formula & space group & case & functional & remark & highest power factor over relaxation time (300 K) [×10¹⁰ W/(m K² s)] & highest power factor over relaxation time (600 K) [×10¹⁰ W/(m K² s)] & highest power factor over relaxation time (900 K) [×10¹⁰ W/(m K² s)] \\
\hline
CaMg3(CO3)4 & R32 & electrons & HSE06 with spin–orbit coupling & - & 8.8 & 18 & 25 \\
SmMgGa & P-62m & holes & r2SCAN with spin–orbit coupling & The undoped crystal's own electrons and holes change the coefficient by 10 μV/K or more up to 10²⁰ per cm³ at 300 K, up to 10²¹ at 600 K and up to 10²¹ at 900 K, and the second set's often at heavier doping and lower temperature too. Those values, of which some even have their sign reversed, hang on the overlap, and on giving electrons and holes the same relaxation time. r2SCAN can close a real gap. In the DFT code and without spin-orbit coupling, HSE06 gives these bands no gap & 2.4 & 7.2 & 7.6 \\
Mo₃Se₄S₂ & #156 & conduction electrons & HSE06 with spin–orbit coupling & - & 5.8 & 11 & 14 \\
NaGeTaO₅ & #15 & conduction electrons & r2SCAN with spin–orbit coupling & - & 4.6 & 14 & 26 \\
SO₃ & #14 & conduction electrons & r2SCAN with spin–orbit coupling & - & 3.6 & 9.7 & 16 \\
NaBC₆H₃F₅ & #4 & positive charge carriers (holes) & r2SCAN with spin–orbit coupling & - & 13 & 16 & 15 \\
tetragonal AgCsCl₂ & - & conduction electrons & r2SCAN with spin–orbit coupling & - & 2.5 & 6.8 & 12 \\
SrB6 & Pm-3m & electrons & HSE06 with spin–orbit coupling & - & 6.9 & 19 & 34 \\